Calculated properties

According to HISS, an interface-adjacent O vacancy in the SiO2/4H-SiC(11-20) heterostructure (4.9 Å into the amorphous SiO2 from interface 1, at a site bonded to 2 Si) (remark: one site in one model; a metastable level in HSE06; the same calculation in HSE06 missed its lab check) has a thermodynamic charge-state transition energy (+1/0) measured from the valence band top of 4H-SiC of 1.15 eV.